DFT results

When the band of the antisymmetric C-H stretch of CH3 bonded to Si (6 modes per cell) at the reacting site after the step O-H* + SiMe3(NMe2) → O-SiMe3* + HNMe2 on Si(100)-2×1 saturated with one OH and one H per dimer (OH groups aligned on one side of the row) (lateral cell size 1.2 nm²) is calculated with DFT (PBEsol) (remark: the product may have lower forms), the mean length of the stretching bonds is 1.104 Å.
When the band of the antisymmetric N-H stretch of hydrogen-bonded NH2 bonded to Si (one mode per cell) at the reacting site after the step Mo(CO)6 → Mo(CO)5* + CO on β-Si$_3$N$_4$(0001) functionalized with NH$_2$ at 6.0/nm² and NH at 6.0/nm² (lateral cell size 1.5 nm²) is calculated with r2SCAN+rVV10 (remark: the product may have lower forms), the mean length of the stretching bonds is 1.010 Å, the Cartesian force constant between the bond's two atoms (along the bond) is 42.0 eV/Å² and the hydrogen-bond length from H to N or O is 2.22 Å.